ordered W0.25Mo0.75Se1.5Te0.5 (Cm), point defect Br(Se) (site 6 of 6), 1 in 12 by r2SCAN+D3(BJ) -> lattice parameter along the a axis 27.43 angstrom, lattice parameter b 3.357 angstrom, cell length c 5.819 angstrom, mean distance between the dopant and its 3 nearest neighbours 2.628 angstrom, relative change in volume per atom 0.212 %
Nb5Te (Cmmm), (010)-oriented surface, 6.9 Å film by PBEsol -> surface energy per unit area 2.99 J m-2
AsF5KORb (Imm2) by PBEsol+D3 (remark: doubtful: it includes the strain energy of another functional's geometry) -> ΔE_mix vs. I4mm Rb2AsOF5 and I4mm K2AsOF5 3.720 meV atom⁻¹
Mg4Pt2PdAg (R-3m), (11-20) surface, 4.5 Å film by PET-OMat-S (machine-learned potential) -> surface energy per unit area 0.98 J m-2
BiSTe (C2/m) by PBEsol -> average volume per atom 29.6 A^3/atom
Ba2SrMgO (P4/mmm), neutral Mg vacancy, 30-atom cell by PBEsol -> density of states N(E) averaged over approximately EF ± 0.4 eV 0.815 states/eV per atom
Al2NP (Pmn21) by HSE06 -> theoretical largest Eg near the Fermi energy 1.032 eV, theoretical electronic gap between occupied and empty levels 1.032 eV
Al3As5In3P (Pm), point defect Mg(Al) (next to 3 As and 1 P), 1 in 6 by r²SCAN -> ΔE_sub 0.56 eV
dolerophanite (Cu2O5S), point defect Bi(Cu) (4-fold site), 12.5% Bi by r²SCAN -> lattice parameter along the a axis 9.819 angstrom, lattice parameter b 6.424 angstrom, cell length c 7.586 angstrom, mean distance between the dopant and its 4 nearest neighbours 2.351 angstrom, relative change in volume per atom 7.206 %
BaGeOsO6 (P312) by PBEsol -> B0 93 GPa
ZrCu4Al8 (Immm), neutral Cu vacancy, 26-atom cell, from the pure elements by PET-MAD-S 1.6 (machine-learned potential) -> formation energy E_f 0.94 eV
Pd5V3 (Cmmm), point defect Ti(V) (next to 8 Pd and 4 V), 1 in 12 by HSE12s -> density of states N(E) averaged over approximately EF ± 0.4 eV 0.713 states/eV per atom